Calculated properties

Ru(0001) with a quarter monolayer of atomic oxygen adsorbed at hcp hollows in a (2×2) arrangement, surface Ru atom (bonded to H and 9 Ru; 1.2 Å below the adsorbate-free surface's top heavy atom) beside intact adsorbed SiH2(NHtBu)2, adsorption density 0.57 nm⁻² by r²SCAN on r²SCAN+rVV10 geometries (remark: at best metastable, as a reacted form is lower) -> Bader effective charge of ruthenium in the ground state 0.01 e, final-state partial charge on Ru from Bader analysis, including the charge of the core hole -0.28 e